DFT results

Compound; Space group; Functional; Remark; Phonon-limited resistivity at 673 K (along a) [μΩ cm]; Phonon-limited resistivity at 673 K (along b) [μΩ cm]; Phonon-limited resistivity at 673 K (along c) [μΩ cm]; Phonon-limited resistivity at 673 K (averaged over directions) [μΩ cm]
LuSi; Cmcm; r2SCAN + Boltzmann transport; this method missed its lab check; 125; 75.6; 22.6; 45.8